r²SCAN+rVV10 with HSE06 band edges predicts that R-3m Ge4As2Te7(0001) on Fm-3m PbS(111) has a VBM of the film relative to the substrate of -0.18 eV. r²SCAN+rVV10 with HSE06 band edges gives the orthorhombic Sb2S3 (100)/B3 BeTe (110) heterojunction a VBM of the film relative to the substrate of -1.41 eV and a CBM of the film relative to the substrate of -2.01 eV. r²SCAN+rVV10 with HSE06 band edges gives the cubic YN (100)/1:2 ordered perovskite Ba3MgNb2O9 (11-20) heterojunction a VBM of the film relative to the substrate of 3.23 eV and a CBM of the film relative to the substrate of 0.04 eV. r²SCAN+rVV10 with HSE06 band edges predicts that the tetragonal Cu2ZnSiTe4 (001)/tetragonal AcOCl (001) heterojunction has a VBM of the film relative to the substrate of 3.09 eV and a CBM of the film relative to the substrate of -1.72 eV. hybrid DFT (HSE06) gives F-43m ZnSe(100) on I-42d MgGeP2(001) (remark: not checked against measurements) a VBM of the film relative to the substrate of 0.09 eV and a CBM of the film relative to the substrate of 0.35 eV. r²SCAN+rVV10 with dielectric-dependent hybrid r²SCAN band edges predicts that the tetragonal CuGaS2 (103)/tetragonal CuBSe2 (103) heterojunction (remark: not checked against measurements) has a VBM of the film relative to the substrate of -0.54 eV and a CBM of the film relative to the substrate of -0.61 eV. r²SCAN+rVV10 with HSE06 band edges predicts that the B1 LuN (100)/cubic ZnSe (110) heterojunction has a VBM of the film relative to the substrate of 0.38 eV and a CBM of the film relative to the substrate of -0.90 eV. r²SCAN+rVV10 with dielectric-dependent hybrid r²SCAN band edges predicts that the tetragonal AgAlSe2 (110)/tetragonal AgInS2 (110) heterojunction, coincidence cell 2 (remark: not checked against measurements) has a VBM of the film relative to the substrate of -0.07 eV and a CBM of the film relative to the substrate of 0.95 eV.